C8H18N2O4 [C2/m]; r²SCAN+rVV10; gap slope with pressure -117 meV/GPa; computed gap slope with log volume 1.76 eV; computed least direct gap slope with log volume 2.61 eV; hydrostatic bulk modulus 15.0 GPa
titanite-type CaAlTaO5; r2SCAN; gap slope with pressure 11.2 meV/GPa; computed gap slope with log volume -1.26 eV; computed least direct gap slope with log volume -0.66 eV; hydrostatic bulk modulus 112 GPa
C20H26CoF8N4O10 [P-1]; r²SCAN+rVV10; gap slope with pressure -32.7 meV/GPa; computed gap slope with log volume 0.52 eV; computed least direct gap slope with log volume 0.57 eV; hydrostatic bulk modulus 15.8 GPa
Ba2SrTi3O9 [Cmm2]; r2SCAN; gap slope with pressure 6.0 meV/GPa; computed gap slope with log volume -0.77 eV; hydrostatic bulk modulus 127 GPa
Ba3Cr2ZrO9 [C2]; r²SCAN+U; gap slope with pressure -6.4 meV/GPa; computed gap slope with log volume 0.96 eV; computed least direct gap slope with log volume 0.92 eV; log moment slope with log volume 0.43; hydrostatic bulk modulus 151 GPa
silver plumbite [C2/c]; r2SCAN; gap slope with pressure -75.9 meV/GPa; computed gap slope with log volume 3.14 eV; computed least direct gap slope with log volume 3.39 eV; hydrostatic bulk modulus 41.4 GPa
BiGaS3 [Ama2]; r²SCAN+rVV10; gap slope with pressure 1.7 meV/GPa; computed gap slope with log volume -0.04 eV; computed least direct gap slope with log volume 2.86 eV; hydrostatic bulk modulus 24.1 GPa
C22H16N2 [P-1]; r²SCAN+rVV10; gap slope with pressure -138 meV/GPa; computed gap slope with log volume 1.45 eV; computed least direct gap slope with log volume 0.87 eV; hydrostatic bulk modulus 10.5 GPa